{"formula": "ZrHfO4", "sg": "Pc", "case": "Si–W defect pair (SiHf–WHf), polar orthorhombic phase, Hf and Zr in alternate (001) planes, charge 0, spin 1, about C1 symmetry, nucleus: Si with 4 O at 1.65 to 1.70 Å, part of the defect, 4.15 Å from the atom with the most spin", "xc": "r²SCAN on HSE06 geometries", "net unpaired spin inside the atomic Voronoi polyhedron [electrons]": 0.002}
{"formula": "rutile SnO2", "sg": "P4_2/mnm", "case": "Pt atom occupying a Sn lattice site (PtSn), charge +1, spin 1/2, about D2h symmetry, nucleus: Sn with 6 O at 2.06 to 2.08 Å, 3.2 Å from the atom with the most spin, mean of 2 alike", "xc": "hybrid DFT (HSE06)", "net unpaired spin inside the atomic Voronoi polyhedron [electrons]": -0.001, "l = 0 projected spin population in the atom's PAW sphere [electrons]": -0.001, "integrated p spin density inside the atomic PAW sphere [electrons]": -0.001}
{"formula": "diamond cubic Si", "sg": "Fd-3m", "case": "N–S defect pair (NSi–SSi), charge 0, spin 1/2, about C3v symmetry, nucleus: Si with 4 Si at 2.35 to 2.38 Å, 3.8 Å from the atom with the most spin, mean of 6 alike", "xc": "DD-PBE0 on HSE06 geometries", "remark": "the cell is far too small for this state; sensitive to the k-mesh", "net unpaired spin inside the atomic Voronoi polyhedron [electrons]": 0.011}
{"formula": "wurtzite GaN", "sg": "P63mc", "case": "Pd on Ga's site, charge 0, spin 3/2, about C3v symmetry, nucleus: Pd with 4 N at 2.09 Å, part of the defect and with the most spin", "xc": "hybrid DFT (HSE06)", "net unpaired spin inside the atomic Voronoi polyhedron [electrons]": 1.446, "l = 0 projected spin population in the atom's PAW sphere [electrons]": -0.007, "integrated p spin density inside the atomic PAW sphere [electrons]": 0.058, "integrated d spin density inside the atomic PAW sphere [electrons]": 1.258, "f-orbital spin population in the atom's PAW sphere [electrons]": 0.002}